With DFT (PBEsol), we obtain for KLiTa2O6 (space group C2, monoclinic) a shortest distance from K to its first shell of neighbours of 2.612 Å and a longest distance from K to its first shell of neighbours of 3.273 Å.